Crystal, Symmetry, Case, Method, Remark, "O 1s XPS binding energy shift from the pristine host (initial-state approximation, one atom 4.0 Å away from the defect center) [eV]", "O 1s XPS binding energy shift from the pristine host (initial-state approximation, one atom 4.3 Å away from the defect center) [eV]", "O 1s XPS binding energy shift from the pristine host (initial-state approximation, one atom 4.8 Å away from the defect center) [eV]"
monoclinic HfO2, P21/c, "Lu on Hf's site next to S on O's site, charge +3, on the O site with 3 Hf at 2.04 to 2.14 Å", DFT (r2SCAN), such values missed their lab check, 0.75, 0.70, 0.87